Calculated properties

InGaZnO4 (amorphous), In atom (bonded to 6 O; 3.73 Å from the defect) at an O vacancy (charge +2; the missing O was bonded to 1 Ga and 2 Zn; nearest metals Zn at 2.0 Å, Zn at 2.0 Å, Ga at 2.6 Å, Ga at 2.9 Å and In at 3.7 Å)
functional: r2SCAN
remark: not checked against measurements; a learned potential made the glass; includes a lasting rearrangement of the glass; without the cell's charged background, about 0.2 eV higher per unit of positive charge; with the core hole its sign may differ
In 1s binding energy shift in the initial-state approximation, relative to the In mean in the pristine film: 0.18 eV
ΔEB(In 1s, initial state) with respect to the same site in the defect-free cell: 0.09 eV